First-principles data

compound  space group  system  theory  remark  result
Cu1 Ir1 Mg3(001) surface  No. 63  8.9 Å thick film  DFT (r2SCAN)  -  density of states N(E) averaged over approximately EF ± 0.2 eV 0.429 states/eV per atom
Ga1 Ni1 V1(11-20) surface  No. 194  4.1 Å thick film  hybrid DFT (HSE06)  -  density of states N(E) averaged over approximately EF ± 0.2 eV 0.745 states/eV per atom
Fe2 Ni1 Pt3(110) surface  No. 123  3.8 Å thick film  DFT (PBEsol)  -  density of states N(E) averaged over approximately EF ± 0.2 eV 1.211 states/eV per atom; spin polarization near the Fermi level -57.21 %; largest single-site spin moment (m_max) 3.140 μB
Ti3WAl2C2  P3m1  (11-20) surface, 4.5 Å film  r2SCAN+SOC  -  density of states N(E) averaged over approximately EF ± 0.2 eV 0.650 states/eV per atom
Ir1 Ru1(001) surface  No. 51  18.8 Å thick film  DFT-LDA  doubtful  density of states N(E) averaged over approximately EF ± 0.2 eV 1.095 states/eV per atom
Pd1 Ru5 Zr6(001) surface  No. 71  20.7 Å thick film  DFT (PBEsol)  -  density of states N(E) averaged over approximately EF ± 0.2 eV 0.657 states/eV per atom
NbMoGe4  C2/m  (110) surface, 9.3 Å film  SCAN+rVV10  -  density of states N(E) averaged over approximately EF ± 0.2 eV 0.550 states/eV per atom
In3 Pt1 Sn2 Y3(10-10) surface  No. 189  19.5 Å thick film  DFT (r2SCAN)  -  density of states N(E) averaged over approximately EF ± 0.2 eV 0.388 states/eV per atom
Ag2 Al5 Ni1(11-20) surface  No. 160  7.1 Å thick film  DFT (PBEsol)  doubtful: the cells may differ in a second way, such as a distortion that only some of them made, so their differences needn't come from the stated change  density of states N(E) averaged over approximately EF ± 0.2 eV 0.566 states/eV per atom
Ba1 Ca1 Fe1 N2(010) surface  No. 12  9.9 Å thick film  hybrid DFT (HSE06)  not the ground state  density of states N(E) averaged over approximately EF ± 0.2 eV 0.089 states/eV per atom; spin polarization near the Fermi level 99.93 %; largest single-site spin moment (m_max) 2.544 μB
Co1 Ta1(10-10) surface  No. 194  4.3 Å thick film  hybrid DFT (HSE06)  -  density of states N(E) averaged over approximately EF ± 0.2 eV 0.322 states/eV per atom; spin polarization near the Fermi level -42.77 %; largest single-site spin moment (m_max) 1.919 μB
PtPd3Te8  P-3m1  (10-10) surface, 7.0 Å film  DFT (r2SCAN)  -  density of states N(E) averaged over approximately EF ± 0.2 eV 0.192 states/eV per atom
Ni1 Rh1 Y4(001) surface  No. 15  10.1 Å thick film  DFT (r2SCAN)  -  density of states N(E) averaged over approximately EF ± 0.2 eV 0.875 states/eV per atom
Al3 Au2 Ni1 Sc2 Zr1(010) surface  No. 38  6.2 Å thick film  r2SCAN+rVV10  -  density of states N(E) averaged over approximately EF ± 0.2 eV 0.902 states/eV per atom
Ga4 Rh1(001) surface  No. 114  13.0 Å thick film  DFT (PBEsol)  -  density of states N(E) averaged over approximately EF ± 0.2 eV 0.303 states/eV per atom
Ba1 F1 Mn1 P1(100) surface  No. 129  7.9 Å thick film  DFT (PBEsol)  -  density of states N(E) averaged over approximately EF ± 0.2 eV 0.403 states/eV per atom; spin polarization near the Fermi level -34.68 %; largest single-site spin moment (m_max) 2.146 μB
Co2 Ge1 Zn1(110) surface  No. 123  10.0 Å thick film  DFT (r2SCAN)  -  density of states N(E) averaged over approximately EF ± 0.2 eV 0.653 states/eV per atom
B2 Ir1 La1 Ru1(100) surface  No. 119  3.9 Å thick film  DFT-LDA  -  density of states N(E) averaged over approximately EF ± 0.2 eV 0.683 states/eV per atom
Al5 Co4 V1  No. 123  -  SCAN+rVV10  -  density of states N(E) averaged over approximately EF ± 0.2 eV 0.410 states/eV per atom
Sc2Co2Si  C2/c  (100) surface, 12.7 Å film  HSE12s  -  density of states N(E) averaged over approximately EF ± 0.2 eV 0.632 states/eV per atom
As2 Ba1 Ir2(100) surface  No. 139  6.1 Å thick film  DFT (PBEsol)  -  density of states N(E) averaged over approximately EF ± 0.2 eV 0.550 states/eV per atom
Al1 Ba1 Cu2  No. 194  -  DFT (PBEsol)  -  density of states N(E) averaged over approximately EF ± 0.2 eV 0.556 states/eV per atom; polycrystalline shear modulus in the Voigt-Reuss-Hill approximation 20.86 GPa; Hill-averaged Young's modulus 55.48 GPa; elastic stiffness constant C11 119.2 GPa; elastic stiffness constant C12 48.99 GPa; elastic stiffness constant C13 23.51 GPa
Au1 Mg1 Sr2(110) surface  No. 123  10.8 Å thick film  TASK  -  density of states N(E) averaged over approximately EF ± 0.2 eV 0.803 states/eV per atom
Al1 Ti2 W1(110) surface  No. 123  11.4 Å thick film  optB88-vdW  -  density of states N(E) averaged over approximately EF ± 0.2 eV 0.927 states/eV per atom